1. Pd3Hg2 (I4/mmm): r²SCAN electrical resistivity of a square nanowire 8 nm wide at room temperature (r2SCAN) 19.6 μΩ-cm
2. Pb$_{2}$Sn$_{2}$S$_{3}$I$_{2}$ (P$\bar{3}$m1, #164): HSE computed E$_{g}$ 1.03 eV
3. potassium strontium copper chloride (KSr$_{2}$Cu$_{2}$Cl$_{2}$) (P$\bar{6}$m2, #187): r²SCAN formation energy from the elements -1.27 eV/atom
4. scandium hafnium selenide (Sc$_{2}$HfSe$_{4}$) (P2/c, #13), wavelength: 633, thickness: 200: r2SCAN+rVV10, for the best-conducting or the mean polarisation first plasmon energy E$_{p}$ (best-conducting or mean polarisation) 1.68 eV